Calculated properties

When C/WSi₂(112) (tetragonal, Si termination, F precoverage 4.8 nm⁻²) (slab cell with a surface area of 1.24 nm²) is calculated with rev-vdW-DF2 (remark: the surface itself rearranges), the shortest bond from adsorbate C to surface Si is 1.82 Å and the shortest bond from adsorbate C to surface W is 2.04 Å. When the HCN adsorbate on the silicon-terminated (110) face of Mo₃Si already covered by 17.7 additional silicon atoms per square nanometer (slab cell with a surface area of 1.35 nm²) is calculated with rev-vdW-DF2 (remark: the search may have missed a lower arrangement of the layer), the shortest bond from adsorbate C to surface Si is 1.93 Å, the shortest bond from adsorbate N to surface Si is 1.77 Å, the C-H bond length within the adsorbate is 1.10 Å and the C-N bond length within the adsorbate is 1.50 Å. When CH₃C(CH)NCCHN adsorbed on the Co/Si termination of CoSi₂(110) is calculated with rev-vdW-DF2, the shortest bond from adsorbate C to surface Si is 1.89 Å, the shortest bond from adsorbate C to surface Co is 2.00 Å, the shortest bond from adsorbate N to surface Si is 1.81 Å, the longest C-C bond length within the adsorbate is 1.50 Å and the longest C-N bond length within the adsorbate is 1.40 Å. When CH₃ adsorbed on Co/Si-terminated CoSi(100) precovered with 1.9 (EtCp) per nm² (slab cell with a surface area of 1.56 nm²) is calculated with rev-vdW-DF2, the shortest bond from adsorbate C to surface Si is 1.94 Å, the shortest bond from adsorbate C to surface Co is 2.33 Å, the shortest bond from adsorbate H to surface Co is 1.82 Å and the longest C-H bond length within the adsorbate is 1.16 Å.